{"formula": "triclinic BaSrIrBiO6", "sg": "P1, #1", "xc": "r2SCAN", "bulk modulus [GPa]": 135}
{"formula": "Ca4Bi3SbO14", "sg": "C2/m", "xc": "SevenNet-0 (machine-learned potential)", "bulk modulus [GPa]": 111}
{"formula": "cubic Ti6In2O", "sg": "Fm-3m, #225", "xc": "SevenNet-l3i5 (machine-learned potential)", "bulk modulus [GPa]": 128}
{"formula": "monoclinic Ba5SrSO5", "sg": "Cm, #8", "xc": "SevenNet-0 (machine-learned potential)", "bulk modulus [GPa]": 49}
{"formula": "rhombohedral BaZn2Al", "sg": "R-3m, #166", "xc": "PBEsol", "bulk modulus [GPa]": 45}
{"formula": "monoclinic Ba3Pt7Ga2", "sg": "C2/m, #12", "xc": "MACE-MPA-0 (machine-learned potential)", "bulk modulus [GPa]": 98}
{"formula": "Sr4PdAu3Zn4", "sg": "Pm", "xc": "r2SCAN", "bulk modulus [GPa]": 54}
{"formula": "monoclinic ordered Li2Mg0.5Cd0.5CoN2", "sg": "Pm, #6", "xc": "r2SCAN", "remark": "not the ground state", "bulk modulus [GPa]": 115}